Computed values

orthorhombic BeSiN$_2$, partner: Ag(111) by r2SCAN → r2SCAN work of adhesion to Ag(111) 0.66 J/m2, wetting ratio with the silver (111) surface calculated using the r²SCAN meta-GGA 0.36, interfacial energy with Ag(111) (r2SCAN) 2.82 J/m2
rhombohedral Sc$_2$O$_3$ [R$\bar{3}$c, #167], partner: Ag(111) by r2SCAN → r2SCAN work of adhesion to Ag(111) 0.56 J/m2, wetting ratio with the silver (111) surface calculated using the r²SCAN meta-GGA 0.31, interfacial energy with Ag(111) (r2SCAN) 1.69 J/m2